Compound; Case; Theory; Remark; ΔEf w.r.t. 0.875 BaTiO3 + 0.125 BiScO3 (both perovskite) [meV per formula unit]
perovskite cell of 8 BaTiO3 units with co-substitution of 1 Ba by Bi and 1 Ti by Sc; one quasi-random cell, stress-free; r²SCAN+rVV10; not checked against measurements; 15.0